First-principles data

Formula, Space group, System, Functional, Remark, Result
Bi3Ti4Sb, "R3, no. 146", -, DFT-r2SCAN, -, volume 21.1 Å³ per atom
hcp Y, "P6_3/mmc, no. 194", "substitutional scandium atom, 1/36 substitution", PET-OMAD-S (machine-learned potential), -, substitution energy 0.11 eV
Ba2SrNb2O8, R-3m, -, SevenNet-l3i5+D3(BJ) (machine-learned potential), doubtful: the cell and its end members may not have kept one structure, energy of mixing from Ba3Nb2O8 and Sr3Nb2O8 in the R-3m structure 17.80 meV/atom
SnNiPdTi, "F-43m, no. 216", "(110) surface plane, 6.6 Å thick film", WC, -, work function 4.30 eV
CsTl2NbTe4, I-42m, "(100) surface, 16.4 Å film", optB88-vdW, -, ionization potential 5.25 eV
AlAu2, "Pnma, no. 62", "(001) surface plane, 4.4 Å thick film", r²SCAN+SOC, doubtful, density of states within about 0.2 eV of the Fermi level 0.488 states/eV per atom
Ga3RhY3Si2, "P-62m, no. 189", "(10-10) surface plane, 5.9 Å thick film", DFT-PBEsol, -, work function 3.34 eV
ScYB4, "P6/mmm, no. 191", "neutral yttrium-site vacancy, 24-site supercell, all Δμ = 0 relative to the elemental phases", PET-OMat-S (machine-learned potential), -, formation energy 3.89 eV
ZnTi2Sb3, "P-4m2, no. 115", "neutral titanium-site vacancy, supercell of 24 atoms", SOGGA, -, density of states within about 0.4 eV of the Fermi level 0.693 states/eV per atom
HfTi3C2N2, C2/m, -, DFT-PBEsol, -, density of states within about 0.4 eV of the Fermi level 0.328 states/eV per atom
ZnAu5Sr, "I-4m2, no. 119", "(100) surface plane, 3.6 Å thick film", DFT-HSE06, -, work function 4.69 eV
Zn3Hg2Se5, "Cm, no. 8", "neutral zinc on the mercury site (site 2 of 2), supercell of 30 atoms", DFT-HSE06, -, calculated widest gap near the Fermi level 0.883 eV; calculated gap between filled and empty levels 0.883 eV
In5Hf4Mg, "P4/mmm, no. 123", "(101) surface plane, 12.2 Å thick film", HISS, -, density of states within about 0.2 eV of the Fermi level 0.512 states/eV per atom
Co2ZnSn4, R-3m, "neutral Zn-on-Sn antisite (9-fold site), 28-atom cell", DFT-r2SCAN, -, mean outward shift of the defect site's first shell of neighbours -0.048 Å; largest shift of a host atom 0.102 Å
Ni3Pt3Fe, "R3m, no. 160", "(11-20) surface plane, 5.3 Å thick film", DFT-r2SCAN, -, density of states within about 0.2 eV of the Fermi level 0.731 states/eV per atom; spin polarisation near the Fermi level -45.14 %; largest spin moment on one atom 3.277 μB
Pt2CaO4, "P4_2/mmc, no. 131", -, DFT-r2SCAN, -, lattice constant a 5.706 Å; lattice constant c 5.670 Å
Zn2Rb2OS2, "C2/m, no. 12", "neutral zinc-site vacancy, 28-site supercell, all Δμ = 0 relative to the elemental phases", DFT-HSE06, doubtful: it includes the strain energy of another functional's geometry, formation energy 4.62 eV
In2IrCa, "Cmcm, no. 63", "(010) surface plane, 10.4 Å thick film", DFT-PBEsol, -, work function 2.80 eV
Fe8S4TeSe3, "I4mm, no. 107", -, rev-vdW-DF2, -, density of states within about 0.4 eV of the Fermi level 0.773 states/eV per atom; energy of mixing from Fe2SSe and Fe2STe in the P4mm structure 1.360 meV/atom
CoCeC2, "Cc, no. 9", "(010) surface plane, 7.8 Å thick film", r²SCAN+rVV10, -, density of states within about 0.2 eV of the Fermi level 1.137 states/eV per atom
Ni3Sn-type AlLa3, -, "(0001) surface plane, 10.7 Å thick film", DFT (LDA), -, density of states within about 0.2 eV of the Fermi level 1.194 states/eV per atom
In2ZnMg5, "C2/m, no. 12", "neutral indium on the magnesium site (next to 4 In, 6 Mg and 2 Zn), 32-site supercell, all Δμ = 0 relative to the elemental phases", DFT-r2SCAN, -, formation energy 0.02 eV
GaTi3, "Pmmn, no. 59", "(100) surface plane, 9.2 Å thick film", TM, doubtful: it includes the strain energy of another functional's geometry, surface energy 2.28 J/m²
Pd2PtY3Mg3, "P31m, no. 157", "substitutional tin impurity at the magnesium site, 1/9 substitution", SevenNet-l3i5 (machine-learned potential), -, substitution energy -0.64 eV